First-principles data

[HSE] (112̄0)-oriented Mg₂Cd₃S₃Te₂ surface (space group R3m), film thickness 8.5 Å: calculated lowest direct band-gap energy E_dir = 2.418 eV